Simulation summary

compound & space group & case & functional & remark & result & lab value \\
\hline
BaSrPdO₂Se & I4/mmm, No. 139 & - & GGA-PBEsol & - & C33 82.17 GPa; C44 17.85 GPa; highest Γ-point phonon frequency of the simulation cell 623.5 cm-1; Poisson's ratio (Hill) 0.307; longitudinal sound velocity vl (polycrystalline) 4.272 km s⁻¹; transverse acoustic velocity vT in polycrystalline form 2.253 km s⁻¹ & - \\
Ba2CoZnO2Se2 & P3m1 & on the lattice of Sr2CoZnO2Se2 & GGA-PBEsol & without LO-TO splitting & maximum zone-center phonon frequency (no LO-TO splitting) 647 cm-1 & - \\
Cu2ZnGeTe4 & I-4 & +2% uniaxial strain along [100] & r²SCAN+D3(BJ)-ATM & - & V/N 27 Å³ per atom & - \\
HfRuNiAl & F4̄3m, No. 216 & - & HSE06 hybrid DFT & - & lowest optical-branch frequency at the BZ center (negative for an imaginary mode) 182.9 cm-1 & - \\
TaTiNb4Si4 & P4/m & +1% biaxial strain in the (001) plane & HSE03 & - & density of states within about 0.2 eV of the Fermi energy 0.445 states/eV per atom; strain energy per atom 4.011 meV/atom; average in-plane stress (σxx + σyy)/2 (tensile > 0) 3.946 GPa & - \\
Sr₄Se₂BrCl₃ & Cm, No. 8 & - & G0W0+BSE & - & Eb (lowest direct exciton) 0.692 eV; n(589 nm) with excitonic effects 1.968 & - \\
CaPd2Sn & R-3m & - & LDA (VWN)+SOC & - & density of states within about 0.2 eV of the Fermi energy 0.508 states/eV per atom; average vF 6.868 10⁵ m/s & - \\
silver indium selenide & Pmn2₁, No. 31 & - & HSE06 hybrid DFT & - & calculated bandgap 0.0 eV & AgInSe2 (chalcopyrite, I-42d): band gap 1.24 eV \\
Hg₅Cu & P4/mmm, No. 123 & - & TM & - & density of states within about 0.2 eV of the Fermi energy 0.346 states/eV per atom & - \\
GaB2P2Sb & P3m1 & - & DFT-LDA & - & calculated smallest direct gap 0.478 eV & - \\
In2Al2AsP3 & P3m1 & - & GGA-PBEsol & without LO-TO splitting & maximum zone-center phonon frequency (no LO-TO splitting) 429 cm-1 & - \\
HfSi3C4 & R3m & - & HSE06 hybrid DFT & - & electron effective mass m* 0.77 mₑ & - \\
AlB₂N₃ & P3m1, No. 156 & under biaxial strain of -1% in the (112̄0) plane & r2SCAN meta-GGA & - & calculated smallest direct gap 4.889 eV & - \\
CsZn₄BiAs₂ & P4/mmm, No. 123 & +2% [001] uniaxial strain, lateral dimensions fixed & GGA-PBEsol & - & lowest optical-branch frequency at the BZ center (negative for an imaginary mode) -35.27 cm-1 & - \\
CuAuAgIn₂ & P3m1, No. 156 & - & MACE-MPA-0 (machine-learned potential) & - & formation energy per atom 0.0 eV per atom & - \\
RhNiIn2 & P4/mmm & - & r2SCAN meta-GGA & - & density of states within about 0.4 eV of the Fermi energy 0.549 states/eV per atom; highest Γ-point phonon frequency of the simulation cell 222.9 cm-1 & - \\